DFT results

Calculations on ferroelectric LN (No. 161) with B3PW91 yield a computed largest spacing between adjacent energy levels near the Fermi level of 5.330 eV and a computed HOMO-LUMO energy gap ΔEHL of 5.330 eV. When it is measured, the optical gap is 3.78 eV (ferroelectric, direct, optical absorption).